Ti2Rh6B (Fm-3m), (111) surface, 4.5 Å film
functional: r2SCAN+rVV10
calculated E_gap: 0.00 eV

LaPtGe3 (P2/m), (110) surface, 12.0 Å film
functional: OFR2
remark: doubtful: it includes the strain energy of another functional's geometry
surface energy: 0.94 J/m^2

Rh3Al4 (R-3m)
functional: GGA-PBEsol
elastic constant C33: 273.8 GPa
elastic constant C44: 57.25 GPa
Voigt-Reuss-Hill Poisson ratio ν_VRH: 0.312
isotropic aggregate VP: 6.286 km s⁻¹
isotropic aggregate VS: 3.283 km s⁻¹
Debye temperature from elastic constants: 448.2 K

Ti2W5 (Fmmm), Zr substituting for Ti, 25% Zr
functional: GGA-PBEsol
density of electronic states g(E) within roughly 0.4 eV on either side of the Fermi level: 0.798 states/eV per atom

orthorhombic Mn1 Pt4 Zn3 (Pmmm)
functional: PET-OMat-S (machine-learned potential)
K0: 169 GPa

Ti2Co, (001) film, about 10 Å thick ({100} on the underlying cubic axes), with Nb for the outermost Ti
functional: r²SCAN
density of electronic states g(E) within roughly 0.2 eV on either side of the Fermi level: 1.075 states/eV per atom
spin polarisation in the vicinity of the Fermi level: 5.27 %
maximum local spin moment: 1.525 μB

trigonal Au1 Bi1 Cu1 In1 (P3m1), neutral gold-site vacancy, supercell of 36 atoms
functional: r²SCAN
average nearest-neighbor outward relaxation at the defect site: -0.069 angstrom
max. displacement of host atoms: 0.103 angstrom

monoclinic Mo2 Re2 S5 Te3 (Pm), oxygen on the sulfur site (site 4 of 5), site fraction 1/10
functional: PBEsol+DMFT
max. long-lived d moment (PM state): 0.103 μB
max. instantaneous d moment: 1.772 μB

monoclinic Al1 N6 Sc4 Y1 (Pm), neutral yttrium antisite on the scandium site (site 1 of 4), 24-atom host supercell, chemical potentials taken from the elemental phases
functional: rev-vdW-DF2
remark: doubtful: it includes the strain energy of another functional's geometry
defect formation enthalpy ΔHf: 1.27 eV

orthorhombic Al2 As4 In3 P1 (Imm2), (100) surface plane, 4.1 Å thick
functional: HSE
surface energy: 0.53 J/m^2

Ta2NbW3 (Cmmm)
functional: r²SCAN
atomic volume: 16.8 A^3/atom

LaGe2TaO8 (I-4), Al substituting for Ge (site 1 of 2), 1 in 4
functional: PET-OMat-S (machine-learned potential)
substitutional energy: -1.57 eV

tetragonal Au4 Ga1 Sr2 Zn3 (P-4m2), neutral zinc-site vacancy (4-fold site), 30-atom host supercell, chemical potentials taken from the elemental phases
functional: PET-OMAD-S (machine-learned potential)
defect formation enthalpy ΔHf: 0.74 eV

GaSb (P42/mnm), (001) surface, 6.5 Å film
functional: HSE
calculated E_gap: 0.38 eV
experimental value: bulk GaSb (cubic, F-43m): band gap = 0.7 eV (300 K)

cubic Ir3 Rh1 (Pm-3m), (111) surface plane, 13.2 Å thick
functional: r²SCAN
average nearest-neighbor distance ⟨dNN⟩: 2.673 angstrom
distance between the top and bottom atomic planes of the slab: 10.99 angstrom
minimum nearest-neighbour distance: 2.662 angstrom

monoclinic Ge1 Te2 Y3 (C2/m)
functional: PET-OMat-S (machine-learned potential)
atomic volume: 28.3 A^3/atom